Computed values

gas-phase reaction Al(CH3CH(CH2)CH3)2(iPr-amd) → Al(CH3CH(CH2)CH3)(iPr-amd)(CH3) + CH3CHCH2, iPr-amd: N,N'-diisopropylacetamidinate / RPBE//PBE0-D3(BJ) (remark: not checked against measurements) / heat of reaction, ΔH, at 298 K: 28.1 kJ/mol
gas-phase reaction CH3C(CH2)NC(CH3)NC(CH3)CH3 → CH3C(CH3)NC(CH3)NH + CH2CCH2 / ωB97M(2)//PBE0-D3(BJ) (remark: not checked against measurements) / heat of reaction, ΔH, at 298 K: 145.8 kJ/mol
the gas-phase reaction cyclo[CHCHCHCHCHCHCHCH] → cyclo[CCHCHCHCHCHCHCH] + H / ωB97M(2)//PBE0-D3(BJ) / heat of reaction, ΔH, at 298 K: 411.3 kJ/mol
the gas-phase reaction CF3CHCHC(CF3)O → CF3CHCHCO + CF3 / ωB97M-V//PBE0-D3(BJ) (remark: not checked against measurements) / heat of reaction, ΔH, at 298 K: 328.8 kJ/mol
gas-phase protolysis CoCp(CO)2 + HCOOH → Co(HCOO)(CO)2 + CpH / PBE0-D3(BJ)//ωB97X-D3(BJ) (remark: the same calculation in ωB97M-V missed its lab check on transition metals' reaction enthalpies) / reaction enthalpy ΔH_r (298 K): 64.4 kJ/mol
the gas-phase reaction Y(NHMe)3 → YH(NHMe)2 + HN=CH2 / ωB97M-V//PBE0-D3(BJ) (remark: not checked against measurements) / ΔrH(298 K): 198.8 kJ/mol / reaction Gibbs free energy at 298 K and 1 bar: 153 kJ/mol / reaction Gibbs free energy at 500 K and 1 bar: 121 kJ/mol / reaction Gibbs free energy at 700 K and 1 bar: 88 kJ/mol
gas-phase reaction InH2(SiMe3) → InH + SiHMe3 / ωB97M(2)//PBE0-D3(BJ) (remark: not checked against measurements) / ΔrH(298 K): 9.9 kJ/mol
gas-phase ligand exchange Ni(CH2CHCH2)Cp + SiH2Cl2 → NiCpCl + SiH2ClCH2CHCH2 / r²SCAN-D4//ωB97X-D3(BJ) (remark: not checked against measurements) / reaction enthalpy ΔH_r (298 K): 52.0 kJ/mol
the gas-phase reaction Lu(OEt)3 → Lu(OH)(OEt)2 + C2H4 / CCSD(T)//PBE0-D3(BJ) (remark: not checked against measurements) / ΔrH(298 K): 53.6 kJ/mol
gas-phase reaction SnH3(NEt2) → SnH4 + EtN=CHMe / ωB97M-V//PBE0-D3(BJ) (remark: not checked against measurements) / ΔrH(298 K): 57.2 kJ/mol / reaction Gibbs free energy at 298 K and 1 bar: 13 kJ/mol / reaction Gibbs free energy at 500 K and 1 bar: -19 kJ/mol / reaction Gibbs free energy at 700 K and 1 bar: -50 kJ/mol
the gas-phase reaction TiCl3 → TiCl2 + Cl / CCSD(T)//PBE0-D3(BJ) / heat of reaction, ΔH, at 298 K: 437.7 kJ/mol
gas-phase silylation TiCpCl3 + SiH4 → Ti(SiH3)Cl3 + CpH / r²SCAN-D4//ωB97X-D3(BJ) (remark: not checked against measurements) / reaction enthalpy ΔH_r (298 K): 189.9 kJ/mol
the gas-phase abstraction NbF5 + SiH3 → NbF4 + SiH3F / PBE0-D3(BJ)//ωB97X-D3(BJ) (remark: the same calculation in ωB97M-V missed its lab check on transition metals' reaction enthalpies) / reaction enthalpy ΔH_r (298 K): -101.2 kJ/mol
gas-phase reaction SbH3 + HF → SbH2F + H2 / ωB97M(2)//PBE0-D3(BJ) (remark: not checked against measurements) / ΔrH(298 K): -15.3 kJ/mol
the gas-phase ligand exchange Ti(CH3)Cl3 + Si2H6 → TiHCl3 + CH3SiH2SiH3 / PW6B95-D3(BJ)//ωB97X-D3(BJ) (remark: not checked against measurements) / reaction enthalpy ΔH_r (298 K): 23.1 kJ/mol
gas-phase reaction W(NEt2)6 → W(NHEt)(NEt2)5 + C2H4 / ωB97M(2)//PBE0-D3(BJ) (remark: not checked against measurements) / ΔrH(298 K): 50.1 kJ/mol
gas-phase reaction MoOCl4 + SiF(OSiH3)3 → Mo(OSi(OSiH3)3)Cl4F, second reactant: a molecular model of a fluoride; surface modeled: silica / ωB97M-V//ωB97X-D3(BJ) (remark: not checked against measurements) / reaction enthalpy ΔH_r (298 K): 61.0 kJ/mol / ΔG_rxn (100 °C, 1 bar): 130.2 kJ/mol / ΔG_rxn (200 °C, 1 bar): 149.3 kJ/mol / ΔG_rxn (300 °C, 1 bar): 168.3 kJ/mol / ΔG_rxn (400 °C, 1 bar): 187.2 kJ/mol
the gas-phase reaction SiCl3(CH2CH2CH3) + SiF(OSiH3)3 → SiFCl2(CH2CH2CH3) + SiCl(OSiH3)3, second reactant: a molecular model of a fluoride; surface modeled: silica / CCSD(T)//ωB97X-D3(BJ) (remark: not checked against measurements) / reaction enthalpy ΔH_r (298 K): 3.6 kJ/mol
gas-phase reaction AlH2(EtCp) → AlH2(cyclo[C(CH2)CHCHCHCH]) + CH3 / optB88-vdW//PBE0-D3(BJ) (remark: not checked against measurements) / heat of reaction, ΔH, at 298 K: 287.3 kJ/mol
gas-phase reaction Al(CH2CHCH2)(C2H5)2 → Al(CH2CHCH2)(C2H5) + C2H5 / PBE0-D3(BJ) (remark: not checked against measurements) / heat of reaction, ΔH, at 298 K: 289.7 kJ/mol / Δ_rS(298 K, 1 bar): 182 J/(mol K)
the gas-phase reaction BHCl2 → BHCl + Cl / r²SCAN+rVV10//PBE0-D3(BJ) (remark: not checked against measurements) / heat of reaction, ΔH, at 298 K: 499.0 kJ/mol
gas-phase reaction BMe2(OEt) → BMe2(OH) + C2H4 / PBE0-D3(BJ) (remark: not checked against measurements) / ΔrH(298 K): 69.7 kJ/mol / entropy change of the reaction at 298 K and 1 bar: 156 J/(mol K)
the gas-phase reaction AlH2(CH3) → Al(CH3) + H2 / PBE0-D3(BJ) (remark: the same calculation in ωB97M-V missed its lab check) / heat of reaction, ΔH, at 298 K: 119.5 kJ/mol / Δ_rS(298 K, 1 bar): 96 J/(mol K)
gas-phase reaction Ca(iPr-amd)2 + H2O → Ca(OH)(iPr-amd) + HiPr-amd, iPr-amd: N,N'-diisopropylacetamidinato / r²SCAN-D4//PBE0-D3(BJ) (remark: not checked against measurements) / ΔrH(298 K): 37.7 kJ/mol